Simulation summary

crystal, symmetry, functional, atomic volume [Å³/atom]
LaFe2CoC, P4/mmm, SevenNet-l3i5 (machine-learned potential), 12.6